Calculated properties

At the GFN1-xTB (tight binding) level, WSe3 (P4/mbm) (+1.5% biaxial strain in the (001) plane) (remark: doubtful: it relaxed to a cell whose proportions differ from the given one's by over 8%) shows a strain energy per atom of 0.747 meV per atom and an avg. in-plane stress (+ = tension) of 0.248 GPa. At the DFT (r2SCAN) level, Ni3Au2Cd3 (Pmmm) ((001) in-plane biaxial strain of +0.8%) (remark: doubtful) shows a DOS near E_F (about ±0.2 eV) of 0.368 states/eV per atom. At the HSE06@PBE level, Ga7AlP3As5 (Cm) (uniaxial strain ∥ [001]: -3%) shows a calculated minimum vertical band gap of 1.417 eV. According to DFT (PBE), BaSrFeBiSe6 (F-43m) (under 1 GPa) has a DOS near E_F (about ±0.2 eV) of 0.868 states/eV per atom, a spin polarization around the Fermi energy of -24.93 % and a maximum local spin moment of 2.528 μ_B.